First-principles data

formula & symmetry & method & remark & magnetic moment [μB per atom] \\
\hline
Co3CrO6 & R3 & r²SCAN & the magnetic order is undecided & 0.30 \\
Re2TlKO8 & #2 & r²SCAN & - & 0.00 \\
K2TiMoO6 & I4mm & r²SCAN & - & 0.00 \\
MoNb2Se & #129 & GGA-PBEsol & - & 0.00 \\